* PbAsO₂Cl (P2₁2₁2₁): r²SCAN effective mass of electrons along the crystallographic b axis 1.1 m_e, electron effective mass along a 1.8 m_e, electron mass parallel to the c-axis 2.5 m_e
* Sc3Ni2IrSn3 (P-62m): r²SCAN elastic stiffness constant C11 205 GPa, elastic stiffness constant C12 86.7 GPa, elastic stiffness constant C13 104 GPa, elastic stiffness constant C33 123 GPa, elastic stiffness constant C44 77.1 GPa